First-principles data

* bare TiN(100) surface, bis(acetylacetonato)dicarbonylruthenium adsorbed, 1.78 nm² cell: optB88-vdW//r2SCAN+rVV10 (remark: not checked against measurements; the adsorbed molecule has a nearly broken bond) energy change on adsorption of the intact molecule (negative if bound) -3.39 eV
* bare W(110), tetrakis(dimethylamido)hafnium adsorbed on a full inhibitor layer of 1-hexene (bound by BuCHCH2 → C6H11* + ½ H2; 3.4 per nm²), 1.48 nm² cell: rev-vdW-DF2//r2SCAN+rVV10 (remark: not checked against measurements) energy change on adsorption of the intact molecule (negative if bound) -0.78 eV
* a-SiO2 at 4.1 OH nm⁻² with surface-bound O-Co(CO)2* from the CpCo(CO)2 + O-H* ligand-exchange step with cyclopentadiene elimination, H2 adsorbed, 1.45 nm² cell: r2SCAN+rVV10 (remark: not checked against measurements; one patch of a glass that a learned potential made; the precursor's own reaction is doubtful; the slab has a lower form) energy change on adsorption of the intact molecule (negative if bound) -0.04 eV
* amorphous HfO2 with 6.7 OH/nm², tetraisopropoxohafnium adsorbed on a full inhibitor layer of (dimethylamino)trimethylsilane (bound by SiMe3(NMe2) + H* → SiC3H9* + C2H7N; 2.5 per nm²), less one molecule per cell,, 1.19 nm² cell: ωB97M-V//r2SCAN+rVV10 (remark: not checked against measurements; one patch of a glass that a learned potential made) energy change on adsorption of the intact molecule (negative if bound) -1.38 eV